According to rev-vdW-DF2, an ordered monolayer of the carboxylic acid C5H10O2 (R-COOH → RCOO* + ½ H2, R = butyl) on clean TiC(100) surface (3.57 molecules per square nanometre, with 1 in the computational cell) (remark: this kind of calculation missed its lab check; such changes were mostly too negative) has a work-function modification Δϕ due to the coating of -0.33 eV.

At the r²SCAN+rVV10 level, the band of the Hf-N stretch of N bonded to two C and Hf (mixed with the skeletal bend at N bonded to two C and Hf; the lower in wavenumber of 2 such; one mode per cell) at the reacting site after the step Al-O-H* + Hf(NMe2)4 → Al-O-Hf(NMe2)3* + HNMe2 (earlier: AlMe3 monomer binds at O-H and loses Me as CH4, then H2O replaces the grafted group's Me with OH, releasing CH4 (twice)) on α-cristobalite SiO$_2$(101) surface with 4.9 single silanol groups per nm² (in-plane cell area of 1.6 nm²) (remark: such values missed their lab check in r2SCAN+rVV10; the product may have lower forms) shows a ν̃_harm of 496 cm-1 and a vibrational wavenumber in the harmonic approximation with hydrogen exchanged for deuterium of 439 cm-1.

According to r²SCAN on HSE06 geometries, a W-on-Hf substitution (W$_{Hf}$) in o-HfO$_2$ (Pca2$_1$) (charge +1, spin 1/2, about C1 symmetry, nucleus: Hf with 7 O at 2.02 to 2.24 Å, 3.39 Å from the atom with the most spin) (remark: hardly checked against measurements for such a metal; the electron may be partly the host's own; the isotropic part lacks core polarization) has a ¹⁷⁷Hf Fermi contact hyperfine interaction of 12.3 MHz and a dipolar ¹⁷⁷Hf hyperfine coupling constant T (A∥ = a$_{iso}$ + 2T) of 0.52 MHz.

According to r²SCAN on HSE06 geometries, the C–N complex (C$_{O}$–N$_{O}$) in HfZrO$_4$ (Pc) (polar orthorhombic phase, Hf and Zr in alternate (001) planes, charge 0, spin 1/2, on the O site with 2 Hf and 2 Zr at a mean 2.19 Å and the O site with 2 Hf and 2 Zr at a mean 2.19 Å, about C1 symmetry, nucleus: Hf with 6 O at 2.03 to 2.39 Å and 1 C at 2.60 Å, 2.6 Å from the atom with the most spin) (remark: the isotropic part lacks core polarization) has a ¹⁷⁷Hf Fermi contact hyperfine interaction of 30.8 MHz and a dipolar ¹⁷⁷Hf hyperfine coupling constant T (A∥ = a$_{iso}$ + 2T) of 5.87 MHz.

According to RPBE//rev-vdW-DF2, the reaction Si2H6* → 2 SiH3* on Rh(111) precovered with 1.3 hfac per nm² (1.57 nm² cell, hfac: hexafluoroacetylacetonate) (remark: it may split as it lands; the path may rise further; only an estimate, as no saddle converged; further bonds break past the saddle; the reactant is unbound in this method, so this means little) has an activation barrier relative to the adsorbed reactant of 0.43 eV.

According to r²SCAN+rVV10, Br-adsorbed Nb(110) (θ = 13.0 Br/nm², initially adsorbate-free surface) (surface area of 0.92 nm² per cell) (remark: a rebuilt layer, which a real surface needn't reach; this method missed its lab check on level shifts) has an electronic work function of 5.01 eV and a change in work function from the unmodified surface of 0.32 eV.

According to DFT-r2SCAN, V_O with added N near the a-SiO$_2$/a-InGaZnO$_4$ interface (5.6 Å into the a-SiO$_2$ from interface 1) (remark: one site in one model; the same calculation in HSE06 missed its lab check) has a defect level (+2/0) above E$_V$ of a-InGaZnO$_4$ of 0.38 eV.

At the HSE06 on r²SCAN geometries level, an O atom (bonded to 2 In, 1 Ga and 1 Zn; 3.65 Å from the defect) at an O vacancy holding one H (charge -1; as H on metal; the missing O was bonded to 1 In, 1 Ga and 2 Zn; nearest metals Zn at 1.6 Å, Ga at 1.7 Å, Zn at 2.0 Å, In at 2.6 Å and Zn at 3.2 Å) in a-In–Ga–Zn–O with cation ratio In:Ga:Zn = 4:2:3 (remark: such values missed their lab check; a learned potential made the glass; it may ionize in a larger cell; metals trap two of the electrons, and in HSE06 such forms are almost never as stable as charge +1) shows a C_Q (e²qQ/h) of ¹⁷O of -2.72 MHz.

At the r²SCAN+rVV10 level, one He atom in GeO$_2$ (amorphous) (at one cell's bottleneck, in a ring of 8 Ge and 8 O atoms, centred 1.98 Å from the nearest atom of the undisturbed glass, closest contact He to O 2.28 Å) (remark: a learned potential made the glass) shows a jump length across the barrier of 5.1 angstrom, a maximum displacement of any glass atom between the initial and final states of the hop of 0.1 angstrom, a single-hop migration barrier from the shallower site (coarser settings) of 0.31 eV and an E$_{TS}$ − E(deeper site) for that single hop at coarser settings of 0.46 eV.

At the r²SCAN+rVV10 level, monoclinic (P21/c) HfO2 with La on 6.25% of the cation sites and H on 3.12% of the anion sites (stress-free, one quasi-random Hf30La2O62H2 cell) shows a monoclinic β angle of 98.6 degrees and a cell volume normalized per cation site of 34.79 Å3.

At the DD-r²SCAN level, the Ge–Li complex (Ge$_{Ga}$–Li$_{Ga}$) in GaN (total magnetic moment 1 μB for q = 0 and 0 μB for q = -1) (remark: such values missed their lab check) shows a lattice relaxation energy in charge state 0, starting from the relaxed structure of charge state -1 of 0.67 eV, a Huang–Rhys factor in charge state 0, starting from the geometry of charge state -1 of 16, a ħω_eff, charge state q = 0, along the 0/-1 configuration coordinate of 37 meV, a lattice relaxation energy in charge state -1, starting from the relaxed structure of charge state 0 of 0.84 eV, a Huang–Rhys factor in charge state -1, starting from the geometry of charge state 0 of 17 and a ħω_eff, charge state q = -1, along the 0/-1 configuration coordinate of 44 meV.

At the PBEsol + Kubo-Greenwood level, randomly placed Cl atoms on Ni sites in Ni2Al3 (P-3m1) (6.0 per 100 lattice sites, or 15% of the Ni sites, atoms at rest, averaged over directions) (remark: the lattice partly rebuilt itself on relaxing) shows a ρ$_0$ of 153 uOhm cm and a ρ$_{res}$/c (c = defect concentration) of 26 μΩ cm per % of sites.

According to DFT-r2SCAN, W at an interstitial site (W$_{i}$) in GaAs (total magnetic moment 1 μB for q = +1 and 0 μB for q = 0) (remark: from an extrapolated curve; such barriers missed their lab check, and real ones can be far lower) has a classical barrier for hole capture at charge state 0 (configuration-coordinate diagram) of 0.61 eV.

At the DFT-HSE06 level, Fe on Y's site in cubic Y2O3 (Ia-3) (in its lowest form at each charge) (remark: not checked against measurements) shows a charge-state transition level (+/0) referenced to the VBM of 0.93 eV, a pressure coefficient of the energy separation from the VBM up to the (+1/0) level of 16 meV/GPa and a pressure coefficient of the depth of the (+1/0) charge transition level below the conduction band edge of 13 meV/GPa.

At the TASK level, interstitial H in the near-interface region of the Si$_3$N$_4$/GaN(1-100) system (0.8 Å deep in the amorphous Si$_3$N$_4$ measured from interface #2, number of bonds: 1 to N for charge +1 e, 1 to Ga and 1 to Si for charge -1 e) (remark: one site in one model; the same calculation in HSE06 missed its lab check) shows a (+1/-1) charge transition level above the VBM of GaN of 2.94 eV.

At the DD-PBE0 on HSE06 geometries level, vanadium at an interstitial site in zinc-blende SiGe (F-43m) (an ordered alloy, charge +1, spin 2, about Td symmetry, nucleus: Ge with 4 Si at 2.38 to 2.40 Å, 4.89 Å from the atom with the most spin, mean of 4 alike) (remark: the ground state is unsure; a mean over unlike nuclei or directions; the isotropic part lacks core polarization) shows an isotropic component of the germanium-73 hyperfine tensor of -3.20 MHz and a b(⁷³Ge) (hyperfine tensor with A∥ = a + 2b) of -0.18 MHz.